{"compound": "InOF", "space_group": "Pmmn", "method": "rev-vdW-DF2", "D_calc [g cm⁻³]": 6.25, "E_compound − E_competing phases [meV per atom]": 59, "experiment": "InOF (Fddd): density = 6.6 g/cm³"}
{"compound": "Co5Ge", "space_group": "C2/m, no. 12", "method": "r2SCAN meta-GGA", "D_calc [g cm⁻³]": 9.11, "N(EF) [per eV per atom]": 0.671}
{"compound": "RbTlBi2Se4", "space_group": "R-3m, no. 166", "method": "r2SCAN+rVV10", "D_calc [g cm⁻³]": 6.94, "E_compound − E_competing phases [meV per atom]": 0, "cohesive energy of the solid [eV per atom]": 3.08}
{"compound": "Hf5Pd3", "space_group": "P63/mcm, no. 193", "method": "r2SCAN meta-GGA", "D_calc [g cm⁻³]": 13.01, "E_compound − E_competing phases [meV per atom]": 120, "cohesive energy of the solid [eV per atom]": 5.95, "N(EF) [per eV per atom]": 1.04}